formula & space group & system & functional & result \\
\hline
intermetallic YNi$_4$Cd & F$\bar{4}$3m & biaxially strained by +1% in the (001) plane & r²SCAN & density 8.466 g/cm³; mean distance to the nearest neighbour 2.584 Å; shortest distance from Y to its first shell of neighbours 2.878 Å; longest distance from Y to its first shell of neighbours 3.029 Å; strain normal to the (001) plane -0.970 % \\
lead magnesium molybdenum oxide (Pb$_2$MgMoO$_6$) & C2/m & - & PET-OMat-S (machine-learned potential) & lowest optical phonon at the zone centre (negative if imaginary) 27.37 cm⁻¹ \\